{"formula": "a-SiO2 with an OH site density of 4.1 sites/nm²", "case": "dimethylbis(methylcyclopentadienyl)hafnium adsorbed, in-plane cell area 1.45 nm²", "xc": "transition-state theory on optB88-vdW//r2SCAN+rVV10", "remark": "not checked against measurements; one patch of a glass that a learned potential made; the slab has a lower form", "molecular desorption activation energy from the local Arrhenius slope at 250 °C [eV]": 1.18, "log10 of the rate coefficient for molecular desorption in s⁻¹ at 150 °C": 3.2, "log10 of the rate coefficient for molecular desorption in s⁻¹ at 250 °C": 5.9, "log10 of the rate coefficient for molecular desorption in s⁻¹ at 350 °C": 7.7, "log10 of the rate coefficient for molecular desorption in s⁻¹ at 450 °C": 9.0}